First-principles data

Compound; Symmetry; Theory; Result
BaGa2O4; P63; r²SCAN; "shear modulus 36.2 GPa; Young's modulus 94.3 GPa; Poisson ratio 0.30; density 5.15 g/cm³; hydrostatic bulk modulus 79.5 GPa; universal anisotropy index 0.08"
Ti2NbS6; C2/m; r²SCAN+rVV10; "plasma frequency 2.76 eV; rms Fermi velocity 4.09 ×10⁵ m/s; resistivity times mean free path 27.8 ×10⁻¹⁶ Ω m²; lowest plasma frequency 1.15 eV; highest plasma frequency 3.56 eV; resistivity times mean free path along best axis 17.9 ×10⁻¹⁶ Ω m²"
BaSr2As4; #43; r²SCAN+rVV10; "gap slope with pressure -22.0 meV/GPa; computed gap slope with log volume 0.87 eV; computed least direct gap slope with log volume 0.90 eV; hydrostatic bulk modulus 39.6 GPa"
Sr4Au3Sn; Pmm2; r²SCAN; "field gradient Vzz (Sn) 6.77 ×10²¹ V/m²; field gradient's asymmetry (Sn) 0.46"